DFT results

Task: estimate the r2SCAN+rVV10 result for tetragonal Ba2Nb5O9 (001) on top of monoclinic AlNbO4 (001).
Answer: shortest distance across 2.30 Å and interface dipole -0.577 eV